Calculated properties

W2Ge3C5 (space group I-4m2, tetragonal) by PET-MAD-S 1.6 (machine-learned potential) => lowest zone-center optical phonon frequency (negative if imaginary) 59.92 cm^-1
NbO2 (space group P42/mnm), on the lattice of RuO2 by LDA => lowest zone-center optical phonon frequency (negative if imaginary) -169.8 cm^-1
zirconium oxide ZrO2 (space group P42/nmc, tetragonal) by PBE => lowest zone-center optical phonon frequency (negative if imaginary) 73.17 cm^-1, orientationally averaged electronic relative permittivity ε_r,∞ 5.486, zero-frequency electronic refractive index (directional average) 2.342, extraordinary minus ordinary refractive index -0.158; vs observed: electronic permittivity = 4.9 (tetragonal, average over directions); ZrO2 (baddeleyite, P21/c): size of the birefringence = 0.07 (single crystal, at 589 nm); ZrO2 (tetragonal, P42/nmc): refractive index = 2.05 (film, visible region, approximate)
MoNbN2 (space group P4/mmm) by MACE-MPA-0 (machine-learned potential) => lowest zone-center optical phonon frequency (negative if imaginary) -252.1 cm^-1
SrK2H2Cl2 (space group P4/mmm, tetragonal), at 4 GPa by PBE+D3(BJ) => lowest zone-center optical phonon frequency (negative if imaginary) -430.0 cm^-1
rocksalt CaS (space group Fm-3m, cubic), -0.75% biaxial strain in the (001) plane by PBE => lowest zone-center optical phonon frequency (negative if imaginary) 209.1 cm^-1, orientationally averaged electronic relative permittivity ε_r,∞ 5.051, zero-frequency electronic refractive index (directional average) 2.248, extraordinary minus ordinary refractive index -0.007
PtSn3S7Se (space group R3m, rhombohedral), -0.5% uniaxial strain along [0001] by PBEsol => lowest zone-center optical phonon frequency (negative if imaginary) 62.09 cm^-1
magnesium titanium oxide MgTiO3 (space group P4mm, tetragonal) by PBE => lowest zone-center optical phonon frequency (negative if imaginary) 100.2 cm^-1, orientationally averaged electronic relative permittivity ε_r,∞ 3.996, zero-frequency electronic refractive index (directional average) 1.999, extraordinary minus ordinary refractive index -0.070; vs observed: MgTiO3 (geikielite (hexagonal), R-3): refractive index = 2.19 (mean index)
rocksalt ZnO, +1% biaxial strain in the (001) plane, other dimensions held by LDA => lowest zone-center optical phonon frequency (negative if imaginary) 211.9 cm^-1
intermetallic Ti2ZnSn (space group Pmmm, orthorhombic), at 4.5 GPa by PET-OMat-S (machine-learned potential) => lowest zone-center optical phonon frequency (negative if imaginary) 114.1 cm^-1
W3CP2 (space group R32, rhombohedral) by PET-OMat-S (machine-learned potential) => lowest zone-center optical phonon frequency (negative if imaginary) 120.9 cm^-1
Na3SbTe4 (space group Pm-3m, cubic) by PBEsol => lowest zone-center optical phonon frequency (negative if imaginary) -49.03 cm^-1
AlGaNP (space group P3m1, trigonal), +1% uniaxial strain along [0001] by LDA => lowest zone-center optical phonon frequency (negative if imaginary) 121.8 cm^-1
B11 ZrAg (space group P4/nmm) by PET-OMAD-S (machine-learned potential) => lowest zone-center optical phonon frequency (negative if imaginary) 127.6 cm^-1
HgZn (space group P4/mmm) by PET-MAD-S 1.6 (machine-learned potential) => lowest zone-center optical phonon frequency (negative if imaginary) 54.04 cm^-1
magnesium lead oxide MgPbO2 (space group P4mm, tetragonal) by vdW-DF-cx (remark: doubtful: it relaxed to a cell whose proportions differ from the given one's by over 8%) => lowest zone-center optical phonon frequency (negative if imaginary) 184.4 cm^-1
intermetallic NbRuCoAl (space group P4mm, tetragonal), +2% uniaxial strain along [001] by PBE => lowest zone-center optical phonon frequency (negative if imaginary) 150.4 cm^-1
scandium indium nitride ScInN2 (space group P4/mmm, tetragonal), +0.5% uniaxial strain along [110] by r2SCAN => lowest zone-center optical phonon frequency (negative if imaginary) 155.8 cm^-1
LaScAlN3 (space group I4mm) by PET-OMat-S (machine-learned potential) => lowest zone-center optical phonon frequency (negative if imaginary) -218.3 cm^-1
CdMgSSe (space group Pmm2, orthorhombic), -3% biaxial strain in the (001) plane by PBEsol => lowest zone-center optical phonon frequency (negative if imaginary) 56.24 cm^-1, orientationally averaged electronic relative permittivity ε_r,∞ 5.532
CoNi4Si10 (space group Immm) by PBEsol => lowest zone-center optical phonon frequency (negative if imaginary) 102.9 cm^-1
wurtzite AlP by PBE+D3 => lowest zone-center optical phonon frequency (negative if imaginary) 101.7 cm^-1, orientationally averaged electronic relative permittivity ε_r,∞ 8.158; vs observed: AlP (zincblende, F-43m): electronic permittivity = 7.6 (300 K)
rutile VO2 by PET-OMAD-S (machine-learned potential) => lowest zone-center optical phonon frequency (negative if imaginary) -117.2 cm^-1
SnSiC2 (space group P63mc) by PBE => lowest zone-center optical phonon frequency (negative if imaginary) 83.81 cm^-1
gallium aluminum arsenide Ga3AlAs4 (space group Amm2, orthorhombic), at 6 GPa by PBE => lowest zone-center optical phonon frequency (negative if imaginary) 50.31 cm^-1
intermetallic TiCo (space group Pm-3m, cubic), -4.5% biaxial strain in the (001) plane by MEAM (force field) => lowest zone-center optical phonon frequency (negative if imaginary) 262.0 cm^-1
strontium lead titanium oxide SrPbTi2O6 (space group I-42m, tetragonal) by PBEsol => lowest zone-center optical phonon frequency (negative if imaginary) -112.2 cm^-1
lanthanum molybdenum oxide La2MoO6 (space group P-31m, trigonal) by PET-OMat-S (machine-learned potential) => lowest zone-center optical phonon frequency (negative if imaginary) -121.1 cm^-1
MgZnO2 (space group Pmmn), -1% biaxial strain in the (010) plane by PBEsol => lowest zone-center optical phonon frequency (negative if imaginary) 138.1 cm^-1, orientationally averaged electronic relative permittivity ε_r,∞ 4.065
MgPbSn2O6 (space group R3) by MACE-MPA-0 (machine-learned potential) => lowest zone-center optical phonon frequency (negative if imaginary) 90.14 cm^-1
BaPbHf2O6 (space group P4/mmm) by LDA => lowest zone-center optical phonon frequency (negative if imaginary) -80.88 cm^-1
intermetallic Nb2Ru3 (space group R-3m, rhombohedral) by PET-OMat-S (machine-learned potential) => lowest zone-center optical phonon frequency (negative if imaginary) 17.39 cm^-1